Simulation summary

crystal	space group	system	functional	remark	result
Ag10Cu2Sn3Sb	Pm	+1.6% uniaxial strain along [010]	PBEsol	-	density of states within about 0.4 eV of the Fermi energy 0.258 states/eV per atom; strain-induced change in total energy 1.214 meV/atom; stress along the uniaxial loading direction (positive for tension) 1.272 GPa
tetragonal potassium bismuth titanium oxide (KBiTiO₄)	No. 129	-	LDA	doubtful: it includes the strain energy of another functional's geometry	formation energy -2.4 eV/atom
tetragonal RhNi₂Cu₂ intermetallic	No. 139	-	PET-OMat-S (machine-learned potential)	-	volume 12 Å³ per atom
tetragonal lanthanum aluminum sulfide (LaAlS₃)	No. 119	lattice parameters set to LaAlSe₃ values	PBEsol	-	arithmetic mean of the Voigt and Reuss shear moduli 22.06 GPa; aggregate Young's modulus Y (VRH) 55.35 GPa; elastic constant C11 89.54 GPa; elastic constant C12 26.83 GPa; elastic constant C13 9.60 GPa
L12-ordered Au₃Ag	-	-	LDA	doubtful	density of states within about 0.2 eV of the Fermi energy 0.253 states/eV per atom; average electron speed at the Fermi level 10.52 10⁵ m/s
orthorhombic GeSi₇	No. 25	at 1 gigapascals	PBEsol	-	maximum first-shell bond length around germanium 2.387 angstrom; ΔV/V -1.066 %
hexagonal tantalum niobium carbide (TaNb₄C₅)	No. 187	lattice parameters set to TaNb₄N₅ values	PBEsol	-	average distance from each atom to its closest neighbor 2.216 angstrom; ⟨d_NN⟩ (C site, 6-fold coordination) 2.216 angstrom
orthorhombic tantalum titanium silicide (TaTi₃Si₈)	No. 25	-	PBEsol	-	volume 14 Å³ per atom
Ga2AlAs3	Imm2	-2% biaxial strain in the (001) plane	LDA	without LO-TO splitting	highest-frequency Γ mode without LO–TO splitting 377 cm⁻¹
monoclinic hafnium ruthenium nitride (HfRuN)	No. 6	-	PBEsol	-	volume 13 Å³ per atom
Pb6SeTe5	P2/m	+1.5% shear strain between [100] and [001]	PBE	doubtful	harmonic mean of the directional hole effective masses 0.116 m0
orthorhombic TiGeO₄	No. 65	lattice parameters set to SnGeO₄ values	HSE06	-	theoretical band-gap energy 2.4 eV
orthorhombic SnGe₂N₄	No. 74	-1% (001) biaxial strain	PBEsol	-	CBM effective mass 0.16 m0
rhombohedral scandium indium oxide (ScInO₃)	No. 148	+1% (0001) biaxial strain, out-of-plane dimension fixed	PBEsol	-	lowest optical-branch frequency at the BZ center (negative for an imaginary mode) 124.5 cm⁻¹; average high-frequency dielectric constant 4.468; static refractive index n(0) averaged over directions 2.114; extraordinary minus ordinary refractive index -0.168
calcite-type zinc carbonate	-	+3% (10-10) biaxial strain	HSE06@PBE	-	theoretical band-gap energy 5.3 eV
orthorhombic HfSi₂O₆	No. 21	uniaxially strained by +2% along [010], zero transverse strain	PBE	-	CBM effective mass 0.61 m0